Y6As2PS3 (space group C2/m) / r2SCAN meta-GGA / width of hyperbolic range: 0.00 eV / mean interband ε2 from 800 to 2500 nm: 2.4
tetragonal Ca6ZnIn (space group I4/mmm, tetragonal) / r2SCAN meta-GGA / width of hyperbolic range: 0.00 eV / mean interband ε2 from 800 to 2500 nm: 33
tetragonal SrIrGa5 (space group P4/mmm, tetragonal) / r2SCAN meta-GGA / width of hyperbolic range: 0.00 eV / mean interband ε2 from 800 to 2500 nm: 34
AgAu2Cd4 (space group R-3m) / r2SCAN meta-GGA / width of hyperbolic range: 0.00 eV / mean interband ε2 from 800 to 2500 nm: 44
NiPd3Sb2 (space group Cmc21) / r2SCAN meta-GGA / width of hyperbolic range: 0.00 eV / mean interband ε2 from 800 to 2500 nm: 44
Ta3RuPt2 (space group Pmma) / r2SCAN meta-GGA / width of hyperbolic range: 0.00 eV / mean interband ε2 from 800 to 2500 nm: 49
tetragonal Ba2Pd4Ge3As (space group P-4m2, tetragonal) / r2SCAN meta-GGA / width of hyperbolic range: 0.00 eV / mean interband ε2 from 800 to 2500 nm: 36
hexagonal Sc3Au2In3 (space group P-62m, hexagonal) / r2SCAN meta-GGA / width of hyperbolic range: 0.00 eV / mean interband ε2 from 800 to 2500 nm: 42
LaCu4P3 (space group P4/mmm) / r2SCAN meta-GGA / width of hyperbolic range: 0.00 eV / mean interband ε2 from 800 to 2500 nm: 26
rhombohedral Sc3Fe7B2 (space group R-3m, rhombohedral) / r2SCAN meta-GGA / width of hyperbolic range: 0.00 eV / mean interband ε2 from 800 to 2500 nm: 43
orthorhombic Sc3Zn (space group Immm, orthorhombic) / r2SCAN meta-GGA / width of hyperbolic range: 0.00 eV / mean interband ε2 from 800 to 2500 nm: 31
hexagonal Ta2Co3Ga (space group P6_3/mmc, hexagonal) / r2SCAN meta-GGA / width of hyperbolic range: 0.00 eV / mean interband ε2 from 800 to 2500 nm: 46
FeCo4 (space group I4/m) / r2SCAN meta-GGA / width of hyperbolic range: 0.00 eV / mean interband ε2 from 800 to 2500 nm: 21
monoclinic La4GeTe2Se (space group P2/m, monoclinic) / r2SCAN+rVV10 / width of hyperbolic range: 0.00 eV / mean interband ε2 from 800 to 2500 nm: 6.3
monoclinic LaInBi3 (space group P2_1/m, monoclinic) / r2SCAN+rVV10 / width of hyperbolic range: 0.00 eV / mean interband ε2 from 800 to 2500 nm: 46
rhombohedral Y2Ag5Zn12 (space group R-3m, rhombohedral) / r2SCAN meta-GGA / width of hyperbolic range: 0.00 eV / mean interband ε2 from 800 to 2500 nm: 61
tetragonal CaSbTe2 (space group P4/mmm, tetragonal) / r2SCAN+rVV10 / width of hyperbolic range: 0.00 eV / mean interband ε2 from 800 to 2500 nm: 3.2
orthorhombic Sr3Mg6In5 (space group Immm, orthorhombic) / r2SCAN meta-GGA / width of hyperbolic range: 0.00 eV / mean interband ε2 from 800 to 2500 nm: 33
tetragonal MgAgZn2 (space group I-4m2, tetragonal) / r2SCAN meta-GGA / width of hyperbolic range: 0.00 eV / mean interband ε2 from 800 to 2500 nm: 59
monoclinic Ca2Ag3Ge2 (space group C2/m, monoclinic) / r2SCAN meta-GGA / width of hyperbolic range: 0.00 eV / mean interband ε2 from 800 to 2500 nm: 30
tetragonal SrLaGe4 (space group I-4m2, tetragonal) / r2SCAN meta-GGA / width of hyperbolic range: 0.00 eV / mean interband ε2 from 800 to 2500 nm: 31
BaMg2In4Al (space group R-3m) / r2SCAN meta-GGA / width of hyperbolic range: 0.00 eV / mean interband ε2 from 800 to 2500 nm: 57
tetragonal Ca2Ag3Zn5 (space group P-4m2, tetragonal) / r2SCAN meta-GGA / width of hyperbolic range: 0.00 eV / mean interband ε2 from 800 to 2500 nm: 52
orthorhombic MgCuIn2 (space group Cmcm, orthorhombic) / r2SCAN meta-GGA / width of hyperbolic range: 0.00 eV / mean interband ε2 from 800 to 2500 nm: 46
orthorhombic MgPdIn (space group Pnma, orthorhombic) / r2SCAN meta-GGA / width of hyperbolic range: 0.00 eV / mean interband ε2 from 800 to 2500 nm: 38
LaAgZn3 (space group P63/mmc) / r2SCAN meta-GGA / width of hyperbolic range: 0.00 eV / mean interband ε2 from 800 to 2500 nm: 47
tetragonal Sr2NiGa3Ge4 (space group P-4m2, tetragonal) / r2SCAN meta-GGA / width of hyperbolic range: 0.06 eV / mean interband ε2 from 800 to 2500 nm: 35
CaAu4Zn2Al (space group R-3m) / r2SCAN meta-GGA / width of hyperbolic range: 0.00 eV / mean interband ε2 from 800 to 2500 nm: 41
rhombohedral Mg4Pd2Pt (space group R-3m, rhombohedral) / r2SCAN meta-GGA / width of hyperbolic range: 0.00 eV / mean interband ε2 from 800 to 2500 nm: 38
hexagonal PdCu2Au3In3 (space group P-62m, hexagonal) / r2SCAN meta-GGA / width of hyperbolic range: 0.00 eV / mean interband ε2 from 800 to 2500 nm: 47
NiAg2Zn5 (space group I4/mmm) / r2SCAN meta-GGA / width of hyperbolic range: 0.00 eV / mean interband ε2 from 800 to 2500 nm: 24
monoclinic Mg6Pt5Ag (space group P2/m, monoclinic) / r2SCAN meta-GGA / width of hyperbolic range: 0.00 eV / mean interband ε2 from 800 to 2500 nm: 33